Computed values

Task: estimate the r2SCAN result for W substituting for Au in beta-Ti3Au (space group Pm-3n) (1 in 8).
Answer: unit cell dimension a 5.088 Å, ⟨d⟩ from the doped site to its 12 NNs 2.811 Å and relative change in volume per atom 0.217 %

Task: estimate the BEEF-vdW result for a neutral Mn-on-Sc antisite (Mn(Sc)) in monoclinic Ni₂MnSc₂ (space group C2/m, no. 12) (30-atom cell).
Answer: electronic density of states near the Fermi level (within about 0.4 eV) 0.918 states/eV per atom, spin polarisation of the electronic states near the Fermi level -3.03 %, total magnetic moment per cell 4.029 μ_B and largest local spin magnetic moment μ_spin 3.840 μ_B

Q: What does r2SCAN give for a Hf atom occupying an Al lattice site (Hf(Al)) (6-fold site) in δ-Al₃Pd₂ (space group P-3m1, no. 164) (1 in 27)?
A: The unit cell dimension a is 4.245 Å, the unit cell dimension c is 5.163 Å, the ⟨d⟩ from the doped site to its 6 NNs is 2.652 Å and the relative change in volume per atom is 1.320 %.

Task: estimate the r2SCAN result for a neutral missing Fe atom (v(Fe)) in hexagonal FeSr₃N₃ (space group P6₃/m, no. 176) (28-atom cell) (remark: doubtful).
Answer: electronic density of states near the Fermi level (within about 0.4 eV) 0.231 states/eV per atom, total magnetic moment per cell 0.002 μ_B and spin polarisation of the electronic states near the Fermi level 2.37 %

Task: estimate the HSE06 result for monoclinic SnCa₂SiO₆ (space group C2/m, no. 12).
Answer: mass per unit volume 4.994 g/cc, average nearest-neighbor distance 1.984 Å, unit cell dimension a 10.10 Å, unit-cell parameter b 2.968 Å, unit cell dimension c 7.166 Å and β angle of the conventional unit cell 91.29 deg

Q: What does r2SCAN+rVV10 give for a neutral Pd-on-Pt antisite (Pd(Pt)) in orthorhombic Ni₅Pd₂Pt (space group Pmm2, no. 25) (32-atom cell)?
A: The largest local spin magnetic moment μ_spin is 0.926 μ_B.

Q: What does r2SCAN give for monoclinic Ni₂Hf₃Si₄ (space group C2/m, no. 12)?
A: The closest atom–atom distance is 2.204 Å.

Task: estimate the PBEsol+DMFT result for tetragonal CoHf₄P(101) surface (space group P4/mcc, no. 124) (6.1 Å film).
Answer: maximum PM-phase persistent d-shell moment 0.095 μ_B and largest equal-time local magnetic moment of any d shell 1.437 μ_B

Task: estimate the PBEsol result for tetragonal Zn₂Au₂Sr (space group I4/mmm, no. 139).
Answer: formation energy from the elements -0.49 eV atom⁻¹

Q: What does sX-LDA give for a sheet of orthorhombic ZnTeMoO₆ (space group P2₁2₁2, no. 18) (1 layer)?
A: The ionization potential is 9.04 eV.

Q: What does MACE-MPA-0 (machine-learned potential) give for triclinic Mo₁₃W₂(100) surface (space group P-1, no. 2) (10.2 Å film)?
A: The surface formation energy is 3.15 J/m².

Task: estimate the LDA result for monoclinic Sn₂Ni₄Sr₄Si₃Ge₃ (space group Cm, no. 8) (remark: doubtful: it includes the strain energy of another functional's geometry).
Answer: energy of mixing ΔE_mix (reference states: Sr₂Ni₂SnSi₃ and Sr₂Ni₂SnGe₃, both in space group Cm) -0.732 meV atom⁻¹

Q: What does r2SCAN+SOC give for a Na atom occupying a Sr lattice site (Na(Sr)) in monoclinic IrSrGe₂ (space group C2/c, no. 15) (1 in 8) (remark: doubtful: it includes the strain energy of another functional's geometry)?
A: The substitution energy E_sub is 1.84 eV.

Q: What does LDA give for a neutral missing U atom (v(U)) in tetragonal UGeTe (space group I4/mmm, no. 139) (30-atom cell, from the pure elements) (remark: doubtful: it includes the strain energy of another functional's geometry)?
A: The defect formation energy is 1.86 eV.

Task: estimate the PBEsol+U result for rhombohedral PdFeLa₂O₆ (space group R-3, no. 148) (remark: not the ground state).
Answer: electronic density of states near the Fermi level (within about 0.4 eV) 0.201 states/eV per atom, spin polarisation of the electronic states near the Fermi level -82.99 % and largest local spin magnetic moment μ_spin 4.019 μ_B

Q: What does r2SCAN+D4 give for tetragonal Ag₂NaCl₃ (space group I4/mmm, no. 139)?
A: The atomic volume is 21.2 Å^3/atom.

Q: What does MACE-MPA-0 (machine-learned potential) give for monoclinic Ga₃InN₂Sb₂(010) surface (space group Cm, no. 8) (5.7 Å film)?
A: The surface formation energy is 0.39 J/m².

Q: What does LDA give for a Sb atom occupying a Te lattice site (Sb(Te)) (site 3 of 3) in trigonal SnGe₂Te₃ (space group P3m1, no. 156) (8.33% Sb)?
A: The theoretical largest spacing between adjacent energy levels near the Fermi level is 0.272 eV and the theoretical energy of the lowest unoccupied state relative to the highest occupied state is 0.000 eV.

Task: estimate the vdW-DF3-opt2 result for a neutral V vacancy in VMo (space group Fd-3m) (32-atom cell).
Answer: electronic density of states near the Fermi level (within about 0.4 eV) 0.943 states/eV per atom

Experiment gives undoped Ti2MgO5 (Cmcm) a band gap of 3.6 eV (298 K).
Task: estimate the PBEsol result for an Ag atom occupying a Ti lattice site (Ag(Ti)) in karrooite (Ti₂MgO₅) (space group Cmcm, no. 63) (1 in 12).
Answer: theoretical largest spacing between adjacent energy levels near the Fermi level 1.409 eV and theoretical energy of the lowest unoccupied state relative to the highest occupied state 0.301 eV

Task: estimate the HSE06 result for hexagonal VCaGe₃(11-20) surface (space group P6₃/mmc, no. 194) (12.3 Å film) (remark: doubtful: it includes the strain energy of another functional's geometry).
Answer: surface formation energy 1.35 J/m²

Task: estimate the PET-MAD-S 1.6 (machine-learned potential) result for HfPtPd2 (space group Cmcm) (remark: without LO-TO splitting).
Answer: top zone-centre optical mode 195 1/cm

Q: What does SevenNet-0 (machine-learned potential) give for a Mg atom occupying a Mn lattice site (Mg(Mn)) in tetragonal Al₂Rh₄FeMn (space group P4/mmm, no. 123) (1 in 4)?
A: The substitution energy E_sub is -1.25 eV.

Q: What does r2SCAN give for a neutral Ga-on-In antisite (Ga(In)) (site 2 of 2) in monoclinic Ga₃In₂N₅ (space group Cm, no. 8) (30-atom cell)?
A: The average outward relaxation of the first-neighbor shell around the defect is -0.156 Å and the largest displacement of a host atom is 0.206 Å.